Simulation summary

At the B3LYP-D4/C-PCM level, the second intermediate in the aqueous cleavage of the Si-Si bond of SiH(SiH3)(OH)-SiH3 (a cluster model of silicon) by OH⁻ with N(CH3)4⁺ (3 further explicit waters, etchant at 1 mol/L, its parts already together, associative path; at this point: with the bond broken and a new group on the center) shows a Si–Si_LG distance (LG: leaving group) of 4.244 Å.

According to B3LYP-D4/C-PCM, the second transition state in the aqueous cleavage of the Si-Si bond of SiF3-Si(SiH3)2GeH3 (a cluster model of SiGe) by HF (3 further explicit waters, etchant at 1 mol/L, associative path; at this point: Si-O forms) has a Si–Si_LG distance (LG: leaving group) of 2.372 Å, an imaginary frequency magnitude of 58 cm-1, an incipient Si–O bond length of 2.749 Å and an angle of the bond being formed to the leaving-group bond of 85 deg.

According to B3LYP-D4/C-PCM, the intermediate in the aqueous oxidation of the Si-Si bond of Si(OH)F-Si on an edge of a ten-atom cage cut from silicon and capped with H, as on a (100) face (a cluster model of silicon) by H2SO5 (3 further explicit waters, etchant at 1 mol/L, its parts already together, multistep oxidation; at this point: adduct) has a Si–Si_LG distance (LG: leaving group) of 2.377 Å.

At the B3LYP-D4/C-PCM level, the third transition state in the aqueous cleavage of the Si-Si bond of Si(OH)3-Si(OH)3 (a cluster model of silicon) by water (3 further explicit waters, in pure water, associative path; at this point: 3 H transfers) shows a Si–Si_LG distance (LG: leaving group) of 3.864 Å and an imaginary frequency magnitude of 769 cm-1.